monoclinic Cu2NiF8 (#14) by r2SCAN+U -> magnitude of CQ(Ni) 9.70 MHz, highest Ni NQR frequency 4.89 MHz
cubic Hg2Co2SF6 (#227) by r2SCAN+U -> theoretical VBM–CBM gap 1.19 eV
LiV(PO4)F (P-1) by hybrid DFT (HSE06) -> theoretical VBM–CBM gap 3.37 eV
K2Sn2S3 (I213), 119Sn Mössbauer spectrum by r2SCAN+rVV10 -> Sn isomer shift relative to CaSnO3 or SnO2 3.00 mm/s, Sn Mössbauer ΔEQ 0.97 mm/s, Vzz at the Sn nucleus -11.7 ×10²¹ V/m², ηQ(Sn) 0.00
monoclinic Ba3Zn5 (#12) by DFT (r2SCAN) -> minimum Zn–Zn interatomic distance 2.49 angstrom, nearest-neighbour bond length d(Ba–Zn) 3.28 angstrom, minimum Ba–Ba interatomic distance 3.46 angstrom
Y3NbRu4 (P4/mmm) by DFT (r2SCAN) -> reflectance at 450 nm 46 %, reflectance at 550 nm 50 %, reflectance at 633 nm 53 %, reflectance at 650 nm 53 %
Cs2MnP4O12 (P21/c) by hybrid DFT (HSE06) -> magnitude of the largest Mn magnetic moment within atomic spheres 4.33 Bohr magnetons
tetragonal Pd5HgAs (#123) by DFT (r2SCAN) -> real part of the relative permittivity at 633 nm -5.2, imaginary part of the dielectric function at 633 nm 23
monoclinic Na21Ba14CaN6 (#12) by DFT (r2SCAN) -> average Bader volume of Na 47.3 Å3, average Bader volume of Ba 41.5 Å3, average Bader volume of Ca 11.5 Å3, average Bader volume of N 20.7 Å3
monoclinic CaLaIrGe2 (#12) by DFT (r2SCAN) -> volume-normalized absorption cross section of a small nanosphere in water (400–700 nm) 18 μm²/μm³, volume-normalized absorption cross section of a small nanosphere in water (700–1350 nm) 7.1 μm²/μm³
orthorhombic Cs2Ni3Se4 (#69) by r2SCAN+rVV10 -> ΔE(VB1–VB2) 0.22 eV
triclinic C16H20N2OS (#2) by r2SCAN+rVV10 -> energy above the ground-state hull 131 meV/atom, crystal binding energy relative to isolated atoms 4.77 eV atom⁻¹, mass density 1.30 g/cc
hexagonal NbVIr6 (#187) by DFT (r2SCAN) -> color coordinate L* 83, CIE 1976 a* coordinate 0.00, yellowness (b*) -1, C*ab 1
orthorhombic GaIrS (#31) by r2SCAN + SOC -> valence-band spin-splitting energy 44 meV, conduction-band spin splitting 190 meV
orthorhombic Mg14NiVO16 (#47) by r2SCAN+U -> atomic volume 9.3 Å3/atom
orthorhombic BaSrPdSi3 (#69) by DFT (r2SCAN) -> atomic volume 24.4 Å3/atom
tetragonal WOI3 (#136) by r2SCAN+U+rVV10 -> shear modulus μ 19.5 GPa, modulus of elasticity in tension 48.0 GPa, Poisson's ratio (μ) 0.23, mass density 6.32 g/cc, K 17.5 GPa, elastic anisotropy (universal index) 8.0
tetragonal CaMgSe2 (#123) by DFT (r2SCAN) -> shear modulus μ 39.2 GPa, modulus of elasticity in tension 95.8 GPa, Poisson's ratio (μ) 0.22, mass density 3.92 g/cc, K 57.5 GPa, elastic anisotropy (universal index) 0.10
Ba3Pd7Pt2 (R-3m) by DFT (r2SCAN) -> per-atom electron population of the occupied Ba(5p) states 6.0, band center ε_5p − EF of occupied Ba states -13.21 eV, per-atom electron population of the occupied Pd(4d) states 9.4, band center ε_4d − EF of occupied Pd states -2.49 eV, per-atom electron population of the occupied Pt(5d) states 9.1, band center ε_5d − EF of occupied Pt states -2.47 eV
NaCu2TaS4 (Ama2) by DFT (r2SCAN) -> E_coh (SOC) 4.41 eV atom⁻¹
orthorhombic C6H6O7 (#19) by r2SCAN + SOC -> valence-band spin-splitting energy 1 meV, conduction-band spin splitting 0.00 meV
C8H6Br2O (P212121) by r2SCAN+rVV10 -> average Bader volume of C 10.2 Å3, average Bader volume of H 5.8 Å3, average Bader volume of O 17.0 Å3, average Bader volume of Br 35.6 Å3
tetragonal La2CoZnSb (#123) by r2SCAN+rVV10 -> average La Bader charge 1.28 e, average Co Bader charge -0.96 e, average Zn Bader charge -0.08 e, average Sb Bader charge -1.52 e
monoclinic zinc orthoarsenite (#14) by hybrid DFT (HSE06) -> theoretical VBM–CBM gap 5.15 eV